Q: What does rev-vdW-DF2//r2SCAN+rVV10 give for the reaction Sn(acac)3* + F* + Sn(acac)2(g) → Sn(acac)4* + SnF(acac)(g) at a top Sn atom (originally bonded to 5 O and 1 F) on fluorinated (110) surface of rutile SnO2 bearing 9.3 F atoms per nm² (1.29 nm² supercell) (remark: not checked against measurements; a state may be metastable; crowded by its periodic images; sensitive to the slab's thickness)?
A: The reaction energy for uptake of the ligand is 0.69 eV.

Task: estimate the r2SCAN+rVV10 result for the reaction La* + F* + Ga(NMe2)3(g) → La(NMe2)* + GaF(NMe2)2(g) at a top La atom (originally bonded to 9 F) on LaF3(0001) surface (1.33 nm² supercell) (remark: not checked against measurements).
Answer: reaction energy for uptake of the ligand 1.08 eV

Q: What does rev-vdW-DF2//r2SCAN+rVV10 give for the reaction Ti* + Hhfac(g) → Ti(hfac)* + H* (on O) at a top Ti atom (originally bonded to 5 O) on bare rutile TiO2(110) (1.15 nm² cell) (remark: not checked against measurements; sensitive to the slab's thickness)?
A: The reaction energy for uptake of the ligand is -1.78 eV.

Q: What does r2SCAN+rVV10 give for the reaction Al(acac)2* + F* + Sn(acac)2(g) → Al(acac)3* + SnF(acac)(g) at a top Al atom (originally bonded to 3 O and 3 F) on fluorinated α-Al2O3(0001), with 15.3 F per nm² (1.37 nm² cell) (remark: not checked against measurements; a state may be metastable)?
A: The reaction energy for uptake of the ligand is 0.50 eV.

Q: What does RPBE//r2SCAN+rVV10 give for the reaction In* + Htfac(g) → In(tfac)* + H* (on O) (tfac = trifluoroacetylacetonate) at a top In atom (originally bonded to 5 O) on bare bixbyite In2O3(111) surface (1.78 nm² supercell) (remark: not checked against measurements; a state may be metastable)?
A: The reaction energy for uptake of the ligand is -0.10 eV.

Q: What does HSE06-D3(BJ)//r2SCAN+rVV10 give for the reaction In* + F* + HBr(g) → InBr* + HF(g) at a top In atom (originally bonded to 6 F) on InF3(01-12) surface (1.17 nm² supercell) (remark: not checked against measurements)?
A: The reaction energy for uptake of the ligand is -0.66 eV.

Q: What does r2SCAN+rVV10 give for the reaction Ga(OCH3)2* + F* + Si(CH3)3(OCH3)(g) → Ga(OCH3)3* + SiF(CH3)3(g) at a top Ga atom (originally bonded to 3 F and 2 O) on fluorinated β-Ga2O3(010), with 11.6 F per nm² (1.37 nm² cell) (remark: not checked against measurements; a state may be metastable; the surface is metastable, as it has a lower form)?
A: The reaction energy for uptake of the ligand is -0.43 eV.

Q: What does rev-vdW-DF2//r2SCAN+rVV10 give for the reaction Ga* + F* + HCl(g) → GaCl* + HF(g) at a top Ga atom (originally bonded to 6 F) on sixfold-coordinated site on GaF3(01-12) (2.01 nm² supercell) (remark: not checked against measurements)?
A: The reaction energy for uptake of the ligand is -0.24 eV.

Q: What does rev-vdW-DF2//r2SCAN+rVV10 give for the reaction Al(NMe2)* + F* + Ga(NMe2)3(g) → Al(NMe2)2* + GaF(NMe2)2(g) at a top Al atom (originally bonded to 5 F) on amorphous form of AlF3 (1.39 nm² supercell) (remark: not checked against measurements; one site of one small amorphous model)?
A: The reaction energy for uptake of the ligand is 0.01 eV.

Q: What does r2SCAN+rVV10 give for the reaction CuCl* + PEt3(g) → CuCl(PEt3)* at the added Cu atom (originally bonded to 3 Cu) on Cu(111) + adatom (1.37 nm² supercell) (remark: not checked against measurements)?
A: The reaction energy for uptake of the ligand is -2.20 eV.

Q: What does rev-vdW-DF2//r2SCAN+rVV10 give for the reaction Y(acac)2* + F* + Sn(acac)2(g) → Y(acac)3* + SnF(acac)(g) at a top Y atom (originally bonded to 8 F) on YF3(010) surface (1.66 nm² supercell) (remark: not checked against measurements; a state may be metastable)?
A: The reaction energy for uptake of the ligand is 0.39 eV.

Task: estimate the HSE06-D3(BJ)//r2SCAN+rVV10 result for the reaction HfBr* + F* + SiBr4(g) → HfBr2* + SiFBr3(g) at a top Hf atom (originally bonded to 6 F) on HfF4(100) (1.52 nm² cell) (remark: not checked against measurements; a state may be metastable).
Answer: reaction energy for uptake of the ligand -0.14 eV

Q: What does ωB97M-V//r2SCAN+rVV10 give for the reaction Hf(Me2amd)* + F* + H(Me2amd)(g) → Hf(Me2amd)2* + HF(g) (Me2amd = N,N'-dimethylacetamidinate) at a top Hf atom (originally bonded to 5 F and 1 O) on amorphous-phase HfO2, θ(F) = 6.7 nm⁻² (1.19 nm² supercell) (remark: not checked against measurements; a state may be metastable; crowded by its periodic images; one patch of a glass that a learned potential made; the surface is metastable, as it has a lower form)?
A: The reaction energy for uptake of the ligand is 0.22 eV.

Task: estimate the RPBE//r2SCAN+rVV10 result for the reaction Cu* + TMEDA(g) → Cu(TMEDA)* (TMEDA = tetramethylethylenediamine) at a top Cu atom (originally bonded to 3 I) on CuI(110) surface (1.52 nm² supercell) (remark: not checked against measurements; includes a rearrangement of the surface).
Answer: reaction energy for uptake of the ligand 0.05 eV

Q: What does ωB97M-V//r2SCAN+rVV10 give for the reaction Zn(acac)* + F* + Hacac(g) → Zn(acac)2* + HF(g) at a top Zn atom (originally bonded to 4 F and 1 O) on fluorine-passivated wurtzite ZnO(10-10) with 11.9 fluorine atoms per nm² (1.34 nm² supercell) (remark: not checked against measurements; crowded by its periodic images; the surface is metastable, as it has a lower form)?
A: The reaction energy for uptake of the ligand is -0.68 eV.

Q: What does rev-vdW-DF2//r2SCAN+rVV10 give for the reaction Zr(acac)* + F* + Hacac(g) → Zr(acac)2* + HF(g) at a top Zr atom (originally bonded to 6 F) on amorphous ZrF4 (1.39 nm² cell) (remark: not checked against measurements; a state may be metastable; crowded by its periodic images; one site of one small amorphous model)?
A: The reaction energy for uptake of the ligand is -0.30 eV.

Task: estimate the rev-vdW-DF2//r2SCAN+rVV10 result for the reaction Co(C2H5)* + Cl* + C2H6(g) → Co(C2H5)2* + HCl(g) at a top Co atom (originally bonded to 5 Cl) on CoCl2(10-14) surface (1.49 nm² supercell) (remark: not checked against measurements; another spin state is close in energy; its electronic state is in doubt).
Answer: reaction energy for uptake of the ligand 1.59 eV

Q: What does r2SCAN+rVV10 give for the reaction Sr* + F* + Hacac(g) → Sr(acac)* + HF(g) at a top Sr atom (originally bonded to 7 F) on SrF2(111) surface (1.29 nm² supercell) (remark: not checked against measurements)?
A: The reaction energy for uptake of the ligand is 0.40 eV.

Q: What does HSE06-D3(BJ)//r2SCAN+rVV10 give for the reaction Ni* + SMe2(g) → Ni(SMe2)* at a top Ni atom (originally bonded to 5 Cl) on NiCl2(10-14) (1.44 nm² cell) (remark: not checked against measurements)?
A: The reaction energy for uptake of the ligand is -1.12 eV.

Task: estimate the HSE06-D3(BJ)//r2SCAN+rVV10 result for the reaction Cu(NH3)* + NH3(g) → Cu(NH3)2* at a top Cu atom (originally bonded to 4 Cl) on CuCl2(001) (1.67 nm² cell) (remark: not checked against measurements; a lower magnetic state may exist; a state may be metastable).
Answer: reaction energy for uptake of the ligand -0.61 eV

Task: estimate the RPBE//r2SCAN+rVV10 result for the reaction Hf(acac)* + Hacac(g) → Hf(acac)2* + H* (on O) at a top Hf atom (originally bonded to 6 O) on bare monoclinic HfO2(-111) (1.31 nm² cell) (remark: not checked against measurements; a state may be metastable; crowded by its periodic images).
Answer: reaction energy for uptake of the ligand -0.21 eV

Q: What does r2SCAN+rVV10 give for the reaction Zn* + TMEDA(g) → Zn(TMEDA)* (TMEDA = tetramethylethylenediamine) at a top Zn atom (originally bonded to 5 F) on ZnF2(110) (1.65 nm² cell) (remark: not checked against measurements)?
A: The reaction energy for uptake of the ligand is -2.74 eV.

Task: estimate the RPBE//r2SCAN+rVV10 result for the reaction Sn(acac)2* + F* + Sn(acac)2(g) → Sn(acac)3* + SnF(acac)(g) at a top Sn atom (originally bonded to 6 F) on SnF4(001) (1.65 nm² cell) (remark: not checked against measurements; a state may be metastable; crowded by its periodic images).
Answer: reaction energy for uptake of the ligand 1.06 eV

Q: What does rev-vdW-DF2//r2SCAN+rVV10 give for the reaction Cr* + Hhfac(g) → Cr(hfac)* + H* (on O) at a top Cr atom (originally bonded to 5 O) on unpassivated Cr2O3(01-12) surface (1.32 nm² supercell) (remark: not checked against measurements)?
A: The reaction energy for uptake of the ligand is -2.45 eV.